DFT results

Within PET-OMAD-S (machine-learned potential), Sn2Ge3SiN8 [Cm] is found to have a formation energy of -0.17 eV/atom.

Within SevenNet-0 (machine-learned potential), Ga6AlN7 [C2/m] is found to have a formation energy of -0.27 eV/atom.

In experiments on ZrSiO4 (phase not stated), the formation enthalpy is -2036 kJ/mol (298 K). Within GGA-PBE, zirconium silicate [P-4m2] is found to have a formation energy of -2.54 eV/atom.

gold(III) sulfide [Fdd2] was studied in DFT-LDA (remark: doubtful: it includes the strain energy of another functional's geometry), where its formation energy equals -0.04 eV/atom.

Within r²SCAN, PdPtBiI [P3m1] is found to have a formation energy of -0.15 eV/atom.

K2Co2O3 [P21/c] was studied in PBE+U, where its formation energy equals -1.38 eV/atom.

Mn7Co [Cmmm] was studied in GGA-PBEsol, where its formation energy equals 0.09 eV/atom.

Within AM05, V6FeGe [Pm-3] is found to have a formation energy of -0.29 eV/atom.

Co2Si5 [P4/mmm] was studied in GGA-PBE, where its formation energy equals -0.23 eV/atom.

Within SCAN, titanium arsenide [P63/mmc] (remark: doubtful: it includes the strain energy of another functional's geometry) is found to have a formation energy of -1.02 eV/atom.

Within MACE-MPA-0 (machine-learned potential), ZrSiC2 [P63mc] is found to have a formation energy of 0.15 eV/atom.

BAlNAs [Pmc21] was studied in GGA-PBEsol, where its formation energy equals -0.47 eV/atom.

Within PET-OMat-S (machine-learned potential), Ti3PtSi4 [Pm] is found to have a formation energy of -0.59 eV/atom.

Within GGA-PBE, YScAlN3 [P3m1] is found to have a formation energy of -1.46 eV/atom.

LaYAl2O6 [R32] was studied in GGA-PBEsol (remark: doubtful: it includes the strain energy of another functional's geometry), where its formation energy equals -3.35 eV/atom.

Within PET-MAD-S 1.6 (machine-learned potential), InGa5Sb6 [Cm] is found to have a formation energy of -0.21 eV/atom.

Within GGA-PBEsol, B5P3As2 [R3m] is found to have a formation energy of -0.25 eV/atom.

Within SevenNet-l3i5 (machine-learned potential), YTiO3 [R-3c] is found to have a formation energy of -3.14 eV/atom.

Measurements on SiO2 (P3221) find a formation enthalpy of -910.94 kJ/mol (alpha quartz). Within PBEsol+D3(BJ), alpha-quartz silica (remark: doubtful: it includes the strain energy of another functional's geometry) is found to have a formation energy of -2.87 eV/atom.

Experimentally, CsCl (Pm-3m) has a formation enthalpy of -443.04 kJ/mol (298 K). NaCl-type cesium chloride was studied in PBE+D3 (remark: doubtful), where its formation energy equals -2.33 eV/atom.

Within PBE+D3, Bi4O3S3 [C2] is found to have a formation energy of -0.72 eV/atom.

Within GGA-PBEsol, iridium ditelluride [Pnnm] is found to have a formation energy of -0.22 eV/atom.

HfTa2C3 [P-3m1] was studied in r²SCAN, where its formation energy equals -0.91 eV/atom.

An ultrathin sheet of WRe2S6 was studied in GGA-PBE, where its formation energy equals -0.49 eV/atom.

Within GGA-PBE, Li3NbS4 [P-43m] is found to have a formation energy of -1.17 eV/atom.

Experimentally, SnO2 (tetragonal, P42/mnm) has a formation enthalpy of -577.63 kJ/mol, or -1.9956 eV/atom (298 K). SnO2 [P3221] was studied in GGA-PBE, where its formation energy equals -1.25 eV/atom.

Within GGA-PBE, AuCu2Sn [Amm2] is found to have a formation energy of 0.00 eV/atom.

Within GGA-PBEsol, HfSi2 [Fm-3m] is found to have a formation energy of 0.21 eV/atom.

BiSbS3 [C2/m] was studied in PBE+D3(BJ), where its formation energy equals -0.39 eV/atom.

cesium nickel chloride [P63/mmc] was studied in vdW-DF-cx, where its formation energy equals -1.50 eV/atom.

Within GGA-PBE, PbMgSeTe [R3m] (remark: doubtful: it includes the strain energy of another functional's geometry) is found to have a formation energy of -0.70 eV/atom.

Within PET-OMat-S (machine-learned potential), CrMo5N6 [P-3m1] is found to have a formation energy of -0.50 eV/atom.